{"compound": "Y4Sb3S", "space_group": "Cmmm, No. 65", "method": "HSE06", "mean density of states in a window of roughly ±0.4 eV centred on EF [states/eV per atom]": 0.232}
{"compound": "Ni10Si2Se3S", "space_group": "Amm2, No. 38", "method": "SG4", "mean density of states in a window of roughly ±0.4 eV centred on EF [states/eV per atom]": 0.562}
{"compound": "Hf5TiN6", "space_group": "R32", "system": "neutral B interstitial, 48-atom cell, from the pure elements", "method": "PBEsol", "energy of formation [eV]": 4.44}
{"compound": "K2NiF4-type ZrBa2O4", "system": "(100)-oriented surface, d_slab = 8.3 Å", "method": "PET-OMAD-S (machine-learned potential)", "γ_surf [J/m^2]": 0.88}